{"compound": "TiTl2Br6", "space_group": "C2/m", "system": "with the lattice vectors of Tl2ZrBr6", "method": "GLLB-SC", "theoretical minimum direct band gap [eV]": 2.797}
{"compound": "β-Ga2O3", "space_group": "C2/m", "system": "ε_biax = +1.2% in the (100) plane", "method": "WC", "theoretical energy band gap [eV]": 2.1, "measured": "unstrained Ga2O3 (C2/m): band gap 4.9 eV (bulk)"}
{"compound": "Ti4MgCaO8", "space_group": "Amm2", "method": "r²SCAN", "avg. distance from Mg to its 6 NNs [Å]": 2.187}
{"compound": "3C-SiC", "system": "shear strain of +1.5% between the [110] and [001] directions", "method": "r²SCAN", "mean nearest-neighbour distance [Å]": 1.878, "shortest bond length from C to its first coordination sphere [Å]": 1.878, "d_max from C to its first coordination shell [Å]": 1.895}
{"compound": "TaAgTe3", "space_group": "Cmcm", "method": "PBEsol", "theoretical energy band gap [eV]": 0.0}
{"compound": "Ga2Cs2BrCl5", "space_group": "P1", "method": "HSE06", "theoretical minimum direct band gap [eV]": 4.795}
{"compound": "WBaP3", "space_group": "C2/m", "method": "optB86b-vdW", "remark": "doubtful: it includes the strain energy of another functional's geometry", "ΔHf [eV atom⁻¹]": -0.4}
{"compound": "HgCdSTe", "space_group": "Cm", "system": "shear strain of +1.2% between the [010] and [001] directions", "method": "HSE12", "theoretical energy band gap [eV]": 0.9}